We ran r2SCAN+SOC on MgRu<sub>3</sub>Ta<sub>8</sub> [P4/mmm] and found that its cell volume per atom is 17.0 Å3/atom.

We ran r2SCAN meta-GGA on Hg<sub>3</sub>STe<sub>3</sub>Zn [R3m] and found that its cell volume per atom is 31.4 Å3/atom.

We ran SevenNet-l3i5 (machine-learned potential) on Sr2Ti2P2OF2 [I4/mmm] and found that its cell volume per atom is 17.4 Å3/atom.

We ran PET-OMAD-S (machine-learned potential) on AlIn<sub>5</sub>P<sub>4</sub>Sb<sub>2</sub> [Cm] (uniaxial strain ε = -0.5% along [010]) and found that its cell volume per atom is 27.3 Å3/atom.

When CI<sub>2</sub>Sc<sub>2</sub> [P-3m1] is calculated with PET-OMat-S+D3(BJ) (machine-learned potential), the cell volume per atom is 22.6 Å3/atom.

We ran EAM (force field) on Co<sub>7</sub>Fe<sub>2</sub>Pt<sub>3</sub> [Cm] (biaxially strained by -1% in the (001) plane) and found that its cell volume per atom is 11.7 Å3/atom.

We ran DFT (PBEsol) on ordered Mg<sub>0.5</sub>Cd<sub>0.5</sub>S [P3m1] (biaxially strained by +1% in the (10-10) plane) and found that its cell volume per atom is 23.9 Å3/atom.

We ran r2SCAN meta-GGA on NO<sub>2</sub>YZr [I2<sub>1</sub>2<sub>1</sub>2<sub>1</sub>] (pressurized to 4 GPa) and found that its cell volume per atom is 13.1 Å3/atom.

We ran DFT (PBEsol) on CoFe<sub>5</sub>Ni<sub>3</sub>Pt [P4mm] (biaxially strained by -1.6% in the (001) plane) and found that its cell volume per atom is 11.2 Å3/atom.

When Al<sub>2</sub>SSe<sub>2</sub> [Cc] (uniaxial strain ε = -0.5% along [001]) is calculated with r2SCAN meta-GGA, the cell volume per atom is 24.2 Å3/atom.

When AuBiIn<sub>2</sub>Sn [P3m1] is calculated with PET-OMat-S (machine-learned potential), the cell volume per atom is 28.5 Å3/atom.

When 1T-hafnium(IV) telluride [P-3m1] is calculated with r2SCAN+rVV10, the cell volume per atom is 30.9 Å3/atom.

When ordered Sn<sub>0.5</sub>Ge<sub>0.5</sub>Te [P4/mmm] is calculated with rVV10, the cell volume per atom is 31.4 Å3/atom.

When Ag<sub>6</sub>CaGa<sub>2</sub> [P4/mmm] is calculated with HSE06 hybrid DFT, the cell volume per atom is 19.4 Å3/atom.

When La5N4As [Immm] is calculated with r2SCAN meta-GGA, the cell volume per atom is 20.9 Å3/atom.

When CoGdGe<sub>3</sub> [I4mm] is calculated with HISS, the cell volume per atom is 17.2 Å3/atom.